Q: What does optB86b-vdW give for monoclinic NbTaPtTe$_{6}$ (Cm, #8)?
A: The density of electronic states g(E) within roughly 0.2 eV on either side of the Fermi level is 0.263 states/eV per atom.

Task: estimate the rMS-RPBEl result for orthorhombic AlCsSe$_{2}$ (Immm, #71) (at 8 GPa).
Answer: calculated band gap 2.8 eV